Compound; Symmetry; Case; Functional; Remark; Isotropic ⁶⁹Ga hyperfine coupling a [MHz]; Axial ⁶⁹Ga hyperfine coupling b (A∥ = a + 2b) [MHz]
monoclinic gallium sesquioxide; -; Li replacing Ga paired with a vacant O site, charge +1, spin 1/2, on the Ga site with 4 O at a mean 1.84 Å and the O site with 3 Ga at a mean 1.91 Å, about C1 symmetry, nucleus: Ga with 4 O at 1.83 to 1.89 Å, 1.89 Å from the atom with the most spin; HSE06; the isotropic part lacks core polarization; -76.1; 1.34
alpha-gallium mononitride; -; Mg replacing Ga paired with Mn replacing Ga, charge 0, spin 3/2, about Cs symmetry, nucleus: Ga with 4 N at 1.94 to 1.98 Å, 3.18 Å from the atom with the most spin, mean of 2 alike; HSE06; the isotropic part lacks core polarization; 29.9; 1.78
zinc-blende GaAs; F-43m; Ga on As's site next to Zn on Ga's site, charge 0, spin 1/2, about Cs symmetry, nucleus: Ga with 3 As at 2.42 to 2.47 Å and 1 Ga at 2.50 Å, 2.5 Å from the atom with the most spin, mean of 2 alike; PBEsol on HSE06 geometries; "probably depends on the cell's size; the isotropic part lacks core polarization"; 154; 28.8
zincblende gallium monophosphide; F-43m; Ru replacing Ga, charge -1, spin 1, about C3v symmetry, nucleus: Ga with 4 P at 2.37 to 2.38 Å, 3.73 Å from the atom with the most spin, mean of 3 alike; r2SCAN on HSE06 geometries; "the ground state is unsure; the isotropic part lacks core polarization; in a test radical the isotropic part was over 25% off the all-electron value"; -14.0; -0.85